The (112̄0) facet of ZnCdSe₂ in R3m, No. 160 (8.3-Å-thick slab) was studied in DFT (PBEsol), where its surface energy equals 0.32 J/m2. The (100) facet of Fe₂Ni₃ in C2/m, No. 12 (3.6-Å-thick slab) was studied in DFT-LDA (remark: doubtful: it includes the strain energy of another functional's geometry), where its surface energy equals 3.28 J/m2. Within Stillinger-Weber (force field), Cd5STe4 in R3m is found to have a volume of 32.0 Å³/atom. The (110) facet of IrInBi in F4̄3m, No. 216 (6.8-Å-thick slab) was studied in r2SCAN meta-GGA (remark: doubtful: it includes the strain energy of another functional's geometry), where its surface energy equals 0.80 J/m2. The (101̄0) facet of hcp elemental cadmium (5.1-Å-thick slab) was studied in PBE+D3 (remark: doubtful), where its surface energy equals 0.62 J/m2. Experimentally, Cd (phase not stated) has a mean surface energy of 0.675 J/m² (563 to 573 K). Within r2SCAN+rVV10, Pt₂STeSe₂ in P3m1, No. 156 (remark: doubtful: it includes the strain energy of another functional's geometry) is found to have an energy of formation of -0.40 eV/atom. Si₃Ge₉N₁₆ in P1, No. 1 was studied in DFT-LDA, where its volume equals 11.7 Å³/atom. Within DFT (PBEsol), the (112̄0) facet of BaAgAs in P6₃/mmc, No. 194 (4.6-Å-thick slab) is found to have a calculated band gap of 0.81 eV.